Simulation summary

r2SCAN+rVV10 run on PtGa2SiS6 (Pmn21) finished: enthalpy of formation = -0.7 eV atom⁻¹
DFT (r2SCAN) run on Ga2ZnGeP4 (I-4, tetragonal) finished: enthalpy of formation = -0.4 eV atom⁻¹
r2SCAN0 run on Li3AlF6 (P-3c1) finished: enthalpy of formation = -3.6 eV atom⁻¹; vs observed: Li3AlF6 (rhomb): formation enthalpy -3376.5 kJ/mol (298 K)
hybrid DFT (HSE06) run on CaNaAs (F-43m, cubic) finished: enthalpy of formation = -1.0 eV atom⁻¹
DFT (r2SCAN) run on Zn2MnHf (Fm-3m, cubic) finished: enthalpy of formation = -0.2 eV atom⁻¹
r2SCAN+U run on CuO2 (Pa-3) finished: enthalpy of formation = -0.1 eV atom⁻¹
DFT (r2SCAN) run on AgNaXeO2 (P21/c, monoclinic) finished: enthalpy of formation = -0.6 eV atom⁻¹
DFT (r2SCAN) run on W3Nb6Sr3NaTe3O36 (P1, triclinic) finished: enthalpy of formation = -2.4 eV atom⁻¹
r2SCAN+U run on TaTiO4 (P21/c, monoclinic) finished: enthalpy of formation = -3.2 eV atom⁻¹
r2SCAN+rVV10 run on Pd5Te3 (Ama2, orthorhombic) finished: enthalpy of formation = -0.4 eV atom⁻¹
DFT (r2SCAN) run on BaCaPd2O5 (P21) finished: enthalpy of formation = -1.7 eV atom⁻¹
DFT (r2SCAN) run on Sc7N (P63/mmc, hexagonal) finished: enthalpy of formation = -0.5 eV atom⁻¹